Computed values

| Crystal | Space group | Case | Method | Remark | Atomic volume [Å³/atom] |
|---|---|---|---|---|---|
| Ti3Co2IrAl6 | Cmmm | - | PBEsol | doubtful: it relaxed to a cell whose proportions differ from the given one's by over 8% | 13.9 |
| fergusonite LuNbO₄ | C2/c | biaxially strained by +2% in the (001) plane | PBEsol0+SOC | - | 11.8 |
| Ta2Nb5 | I4/mmm | - | PET-OMAD-S (machine-learned potential) | - | 17.6 |
| BeMg₂ZnTe₄ | P4̄2m | - | r²SCAN+D3(BJ)-ATM | - | 29.1 |
| TiGe₃N₄O₂ | P1 | - | PBEsol | - | 14.6 |
| KRbH2F4 | I422 | - | PET-MAD-S 1.6 (machine-learned potential) | - | 14.4 |
| FeCoNiPt | Pmmm | - | PET-OMat-S (machine-learned potential) | - | 12.4 |
| Cd₂In₃GaO₈ | R3̄m | - | r²SCAN+D4 | - | 13.1 |
| SnSi₇ | R3m | biaxially strained by -3% in the (0001) plane | GFN1-xTB (tight binding) | - | 22.2 |
| Be3ZnSe4 | P-43m | +1% biaxial strain in the (110) plane | GFN1-xTB (tight binding) | - | 19.0 |
| La₄PAsSb₂ | P2/m | +0.5% axial strain in the [001] direction | r²SCAN | - | 32.0 |
| Ta₂V₃ | Fmmm | - | r²SCAN+SOC | - | 15.3 |